Computed values

With r2SCAN on HSE06 geometries, we obtain for Re on Si's site in alpha-quartz SiO2 in P3221 (charge -1, spin 2, about C2 symmetry, nucleus: Re with 4 O at 1.95 to 1.98 Å, part of the defect and with the most spin) (remark: transition-metal guests' couplings missed their lab check; the ground state is unsure; the orbital term is left out, and may be large) an isotropic ¹⁸⁷Re hyperfine coupling a of 1240 MHz and an axial ¹⁸⁷Re hyperfine coupling b (A∥ = a + 2b) of -4.52 MHz.